Task: estimate the r2SCAN with semicore states result for an In atom (bonded to 5 O at 2.09 to 2.41 Å) in non-crystalline InGaZnO4 (sample 6, generated by quenching, no defect introduced) (remark: such values missed their lab check, which had only other elements; a learned potential made the glass).
Answer: quadrupole coupling C_Q of ¹¹⁵In -269 MHz